Calculated properties

CdSn7O8 [P4mm] was studied in BEEF-vdW, where its density of states within about 0.4 eV of the Fermi level equals 0.136 states/eV per atom.

Within DFT (PBEsol), the V(Sr)⁰ defect in monoclinic intermetallic SrCa₄Ag₂ [P2₁/m] (28-atom cell) is found to have a density of states within about 0.4 eV of the Fermi level of 0.854 states/eV per atom.

Within r2SCAN meta-GGA, the Pt(Ag)⁰ defect (site 3 of 7) in monoclinic intermetallic Pt₅Ag₇ [Pm] (36-atom cell) is found to have a density of states within about 0.4 eV of the Fermi level of 0.484 states/eV per atom.

tetragonal intermetallic Ta₄NiPt [I422] was studied in DFT-LDA, where its density of states within about 0.4 eV of the Fermi level equals 0.832 states/eV per atom.

Within SCAN, tetragonal Ru₄Ca₄BC₃ [I4mm] is found to have a density of states within about 0.4 eV of the Fermi level of 0.497 states/eV per atom.

Within r2SCAN meta-GGA, a neutral Al interstitial in Ba4ZnAl [P4/mmm] (24-atom cell) is found to have a density of states within about 0.4 eV of the Fermi level of 0.890 states/eV per atom.

The Rh(Ru)⁰ defect (next to 5 Rh and 7 Ru) in hexagonal intermetallic Ru₄Rh₃ [P6₃/m] (28-atom cell) was studied in HSE12s, where its density of states within about 0.4 eV of the Fermi level equals 0.861 states/eV per atom.

tetragonal intermetallic Ru₂Al₃ [I4/mmm] was studied in HSE06 hybrid DFT, where its density of states within about 0.4 eV of the Fermi level equals 0.202 states/eV per atom.

Within r2SCAN meta-GGA, Sn substituting for Ga (next to 6 Ga, 1 Rh, 4 Ru and 3 Sc) in ScRu2RhGa4 [R-3m] (1 in 16) is found to have a density of states within about 0.4 eV of the Fermi level of 0.332 states/eV per atom.

Within optPBE-vdW, cubic Zr₁₂In₂BiSb (zirconium indium bismuth antimonide) [Fm3̄] is found to have a density of states within about 0.4 eV of the Fermi level of 1.235 states/eV per atom.

Within DFT (PBEsol), the Sb(Ge) defect (site 4 of 12) in monoclinic SnGe₆Si [Cm] (1 in 36) is found to have a density of states within about 0.4 eV of the Fermi level of 0.149 states/eV per atom.

Within DFT-LDA, trigonal intermetallic HfPdNiAl [P3̄m1] is found to have a density of states within about 0.4 eV of the Fermi level of 0.537 states/eV per atom.

Within HSE06 hybrid DFT, the Al(Zn) defect (12-fold site) in monoclinic intermetallic Sc₂Cu₂Zn₃ [C2/m] (1 in 12) is found to have a density of states within about 0.4 eV of the Fermi level of 0.442 states/eV per atom.

orthorhombic intermetallic CaLa₅Au₆ [Immm] was studied in r2SCAN-L, where its density of states within about 0.4 eV of the Fermi level equals 0.866 states/eV per atom.

The In(Pd)⁰ defect (site 4 of 4) in tetragonal Pd₉In₂Sb (palladium indium antimonide) [P4/mmm] (24-atom cell) was studied in MS1, where its density of states within about 0.4 eV of the Fermi level equals 0.369 states/eV per atom.

Within DFT (PBEsol), the Ni(Pt) defect in rhombohedral La₂Pt₆PdB (lanthanum platinum palladium boride) [R3̄m] (1 in 24) is found to have a density of states within about 0.4 eV of the Fermi level of 0.510 states/eV per atom.

Within TPSS, Hf2RhAl3 [R-3m] is found to have a density of states within about 0.4 eV of the Fermi level of 0.767 states/eV per atom.

SnSeTe [Pnma] was studied in DFT-LDA, where its density of states within about 0.4 eV of the Fermi level equals 0.284 states/eV per atom.

The Snᵢ⁰ defect in monoclinic intermetallic Ag₄GaSn [C2/m] (24-atom cell) was studied in DFT (PBEsol), where its density of states within about 0.4 eV of the Fermi level equals 0.281 states/eV per atom.

The Si(Cu)⁰ defect (next to 8 Cu and 2 Si) in triclinic CaCu₁₁Si (calcium copper silicide) [P1̄] (26-atom cell) was studied in DFT-LDA, where its density of states within about 0.4 eV of the Fermi level equals 0.324 states/eV per atom.

tetragonal intermetallic Ta₃Cr [P4/mmm] was studied in BLYP, where its density of states within about 0.4 eV of the Fermi level equals 1.170 states/eV per atom.

The Ni(As)⁰ defect (5-fold site) in tetragonal Y₂Ni₄CuAs₃ (yttrium nickel copper arsenide) [P4̄m2] (30-atom cell) was studied in HISS (remark: doubtful: the average over energy may be far from the value at the Fermi level itself, and can even change the other way), where its density of states within about 0.4 eV of the Fermi level equals 0.340 states/eV per atom.

The V(W)⁰ defect in monoclinic TaWO₄ (tantalum tungsten oxide) [Cm] (36-atom cell) was studied in rev-vdW-DF2, where its density of states within about 0.4 eV of the Fermi level equals 0.259 states/eV per atom.

Within DFT (PBEsol), monoclinic Zr₂Ti₃CrN₆ (zirconium titanium chromium nitride) [C2/m] is found to have a density of states within about 0.4 eV of the Fermi level of 0.410 states/eV per atom, a spin polarisation near the Fermi level of -1.77 % and a largest spin moment on one atom of 1.763 μB.